Computed values

BiAsO3 [P2/c] | r²SCANh | E_f -1.24 eV/atom
MgCdSe2 [P-4m2, No. 115] | r²SCAN | E_f -1.12 eV/atom
CuSc3O6 [Ibca] | r²SCAN | E_f -2.95 eV/atom
InMo3Te3 [P63/m, No. 176] | r²SCAN+rVV10 | E_f -0.28 eV/atom
Li2Mo3Se4 [R-3, No. 148] | r²SCAN | E_f -0.88 eV/atom
LaRuOsSi2 [I-4m2, No. 119] | GGA-PBEsol | E_f -0.80 eV/atom
Sr2YS3 [P-3m1] | r²SCAN+rVV10 | E_f -2.40 eV/atom
HfTaP2 [Pmmn] | r²SCAN | E_f -1.02 eV/atom